When the point defect Cr<sub>Ga</sub> in gallium nitride (M<sub>tot</sub> = 3 μ_B at q = 0, M<sub>tot</sub> = 4 μ_B at q = -1) is calculated with DFT (r2SCAN) (remark: one charge would lose its carrier to a band; from an extrapolated curve; such barriers missed their lab check, and real ones can be far lower), the height of the crossing point above the initial-state minimum in the configuration coordinate diagram, hole capture at q = -1 is 1.76 eV.
When the third transition state in the aqueous cleavage of the Si-N bond of Si(SiH3)(NH2)2-NHSiH3 (a cluster model of silicon-rich nitride) by HF2⁻ (3 further explicit waters, etchant at 1 mol/L, associative path; at this point: H transfer) is calculated with ωB97M-V/SMD//B3LYP-D4, the WBI(Si–N_leaving) is 0.50, the intrinsic atomic orbital (IAO) charge on the Si center is 1.51 e and the leaving-nitrogen IAO charge is -1.03 e.
We ran DD-PBE0 on oxygen vacancy in amorphous indium–gallium–zinc oxide (In:Ga:Zn atomic ratio 4:2:3) (independent structural model 6 with 168 atoms) (remark: a learned potential made the glass; not checked against measurements; corrected for the glass's own relaxation) and found that its percolation barrier for migration, referenced to the deepest site, charge +2 is 1.26 eV.
When the adsorbed product of the step SiMe3Cl → SiMe3* + Cl* on bare TiN(100) (coverage 0.86 per nm²) is calculated with r2SCAN on r2SCAN+rVV10 geometries (remark: the product may have lower forms), the adsorbate-modified work function is 3.18 eV.
We ran DD-PBE0 on HSE06 geometries on the (C<sub>i</sub> + B<sub>Si</sub>) complex in silicon (charge 0, spin 1/2, about C2v symmetry, nucleus: Si with 4 Si at 2.34 to 2.36 Å, 3.37 Å from the atom with the most spin, mean of 4 alike) (remark: the isotropic part lacks core polarization) and found that its ²⁹Si isotropic hyperfine coupling constant is -29.0 MHz and its ²⁹Si anisotropic hyperfine parameter b (with A∥ = a + 2b) is -2.94 MHz.
We ran DFT (r2SCAN) on V:Hf<sub>0.5</sub>Zr<sub>0.5</sub>O<sub>2</sub>, tetragonal P42/nmc, 12.5% cation-site substitution with 3.12% cation-site vacancies as charge compensation (zero pressure, one Zr<sub>14</sub>Hf<sub>13</sub>V<sub>4</sub>O<sub>64</sub> SQS) (remark: not checked against measurements; the tetragonal cell is distorted, and is tetragonal only on average) and found that its computed E<sub>g</sub> (counting any defect levels) is 2.44 eV.
When the reaction B2H6(g) → BH3* + BH3(g) (dissociative adsorption) at the two atoms of one dimer (bare Ge and bare Ge) on otherwise chlorine-terminated Ge(001) 2x1 surface (A = 2.56 nm² per surface cell) is calculated with HSE06-D3(BJ)//r2SCAN+rVV10 (remark: not checked against measurements), the adsorption energy prior to reaction, negative for binding is -0.59 eV and the energy of the separated products relative to the separated reactants is 0.72 eV.
When OH on clean Ni(111) (molecular adsorption, coverage 1.20 nm⁻²) is calculated with r2SCAN+rVV10 (remark: this method missed its lab check), the electronic adsorption energy ΔE<sub>ads</sub>, exothermic negative is -3.61 eV.
When an O atom (bonded to 4 Zn; 3.52 Å from the defect) at interstitial H (charge -1; as a hydroxyl; nearest metals Zn at 2.2 Å, Zn at 2.4 Å, Zn at 2.4 Å, Zn at 2.4 Å and Zn at 2.4 Å) in amorphous In-Zn oxide (In:Zn = 1:3) is calculated with HSE06 on r2SCAN geometries (remark: such values missed their lab check; a learned potential made the glass; it may ionize in a larger cell; metals trap two of the electrons, and in HSE06 such forms are almost never as stable as charge +1), the ¹⁷O QCC (C_Q) is 1.78 MHz.
When the etch step *TiF2 + HCl(g) → *TiF2-Cl + H (on 1 F) (HCl splitting its H-Cl bond) on fluorinated anatase TiO2(101), with 5.2 terminal F and 5.2 bridging F per nm² (simulation cell of 1.16 nm²) is calculated with r2SCAN+rVV10 (remark: not checked against measurements; other bonds change too; the product isn't quite the equation's), the product energy relative to the separated reactants is 0.01 eV.
We ran rev-vdW-DF2 on the band of the symmetric Si-C stretch of CH3 bonded to Si (one mode per cell) at the reacting site after the step O-H* + SiMe3(NMe2) → O-SiMe3* + HNMe2 on α-Al<sub>2</sub>O<sub>3</sub>(0001) (hydroxylated, bridging OH: 15.3 nm⁻²) (in-plane cell area of 1.4 nm²) (remark: the product may have lower forms) and found that its average length of the bonds undergoing the stretching vibration is 1.894 Å.
We ran r2SCAN + T-matrix and Boltzmann transport on the point defect Sb<sub>Al</sub> in aluminum nitride (charge state +2, free-carrier scattering neglected, directionally averaged) (remark: this method missed its lab check on dopants that give free carriers; the defect's scattering is probably a little low) and found that its critical defect concentration for a 10% drop in κ<sub>L</sub> at 300 K is 2.7e+18 cm⁻³ and its critical defect concentration for a 50% drop in κ<sub>L</sub> at 300 K is 4.8e+19 cm⁻³.
We ran DFT (r2SCAN) on the (Ti<sub>Hf</sub> + Si<sub>Hf</sub>) complex in baddeleyite-type hafnium oxide (charge 0, C1 symmetry, local vibrational mode: the 2nd highest of 2, mainly a stretch of O-Si) (remark: its lab check passed, but had no case like this; may lie within the host's longitudinal optical band) and found that its harmonic vibrational frequency is 859 cm-1, its harmonic vibrational frequency with silicon-30 substituted for the defect's silicon-28 atom is 852 cm-1 and its ¹⁸O-labelled mode wavenumber in the harmonic approximation (label replacing one ¹⁶O at 1.66 Å from the Si of the defect) is 836 cm-1.
We ran a collision-limit estimate on ωB97M-V//PBE0-D3(BJ) on the gas-phase reaction ZnCl(SMe) → ZnCl + SMe (remark: not checked against measurements) and found that its upper-bound log10 k(p→∞) at 200 °C, with k in s⁻¹ is -17.5, its upper-bound log10 k(p→∞) at 300 °C, with k in s⁻¹ is -11.4 and its upper-bound log10 k(p→∞) at 400 °C, with k in s⁻¹ is -7.1.
We ran B3LYP-D4/C-PCM on SiF<sub>3</sub>–CH<sub>3</sub> + HF<sub>2</sub>⁻(aq) (Si–C cleavage, low-k SiCOH cluster model) (1 M etchant, 6 more waters treated explicitly, associative channel) (remark: this method missed its lab check) and found that its increase in Gibbs energy at 25 °C across the pair of points setting the barrier in ωB97M-V is 124.0 kJ/mol.
When the formation of SiH<sub>2</sub>F<sub>2</sub> and SiH<sub>4</sub> from HF and SiH<sub>2</sub>F(SiH<sub>3</sub>) in aqueous solution (in pure water, 1 M undissociated molecules, continuum solvation only) is calculated with r2SCAN-D4/SMD//B3LYP-D4 (remark: checked against only a few measurements; the continuum hydrates HF too weakly), the free-energy change ΔG from reactants to products at 25 °C is -142.9 kJ/mol.